Simulation summary

Compound & Symmetry & Case & Method & Remark & H-Ge bond distance at the defect in the 64-site cell with one k-point [angstrom] \\
\hline
diamond-cubic Ge & Fd-3m & Bi on Ge's site next to interstitial H, at the measured lattice, charge 0, C3v symmetry & DFT-PBEsol & the cell may be too small & 1.604 \\